Calculated properties

With MACE-MPA-0 (machine-learned potential), we obtain for Rh₃PtAl₄ in P4/mmm (remark: doubtful: the cell is unstable against strain in DFT) an arithmetic mean of the Voigt and Reuss shear moduli of 65.48 GPa, a VRH-averaged elastic modulus E of 176.7 GPa, a C11 of 246.6 GPa, a C12 of 165.0 GPa, a C13 of 174.2 GPa and a C33 of 236.2 GPa.